DFT results

1. CaNiSi2 (space group P63/mmc): HSE06 hybrid DFT (remark: without LO-TO splitting) top zone-centre optical mode 340 cm-1